Calculated properties

| compound | space group | case | method | basal-plane resistivity due to electron-phonon scattering at 300 K [uOhm cm] | phonon-limited electrical resistivity ρ_c at 300 K [uOhm cm] | dimensionless electron–phonon coupling λ_el-ph | electron mean free path λ (300 K) [nm] | experimental value |
|---|---|---|---|---|---|---|---|---|
| trigonal AgCu3Ga2 | #156 | fixed AgCu3Al2 cell | r2SCAN | 7.404 | 8.616 | 0.457 | 11.36 | - |
| hexagonal Ga3Ge2Sc3Zn | #189 | - | r2SCAN | 46.81 | 48.48 | 0.384 | 5.262 | - |
| RuSn2 | I4/mcm | - | PBEsol | 22.53 | 48.31 | 0.901 | 4.611 | - |
| BaCu2AsP | I4mm | on the lattice of BaRh2AsP | r2SCAN | 24.31 | 51.69 | 0.469 | 5.497 | - |
| tetragonal Pt2Ta5Zr | #115 | fixed TiTa5Pt2 cell | PBEsol | 117.9 | 70.48 | 0.745 | 3.515 | - |
| rock-salt hafnium nitride | - | +0.8% [111] uniaxial strain | r2SCAN | 15.98 | 15.60 | 0.964 | 4.289 | unstrained HfN (cubic, Fm-3m): resistivity = 33 μΩ cm (298 K) |
| trigonal BaLaSn2Zn2 | #164 | fixed BaSrZn2Sn2 cell | PBEsol | 70.98 | 1008 | 0.428 | 3.499 | - |
| tetragonal barium pernitride (BaN2) | #139 | - | r2SCAN | 21.61 | 10.10 | 0.333 | 7.786 | - |